Computed values

| crystal | theory | Hirshfeld charge q_Mo in reactant 1 [e] | reacting Si-Cl bond distance in reactant 2 [Å] | Mayer bond order in reactant 2 of the Si–Cl bond involved in the reaction | Hirshfeld (stockholder) charge of silicon in the second reactant [e] |
|---|---|---|---|---|---|
| bimolecular oxidative-addition reaction between Mo(C$_{6}$H$_{6}$)(CO)$_{2}$(g) and SiH$_{2}$Cl$_{2}$(g) producing Mo(SiH$_{2}$Cl)(C$_{6}$H$_{6}$)Cl(CO)$_{2}$(g) | ωB97X-D3(BJ) | 0.32 | 2.04 | 1.18 | 0.35 |